{"compound": "ZrHfGe2As2", "space_group": "P4mm, no. 99", "system": "P_{As} (5-fold site), 1 in 8", "method": "SCAN+rVV10", "substitutional energy [eV]": -0.13}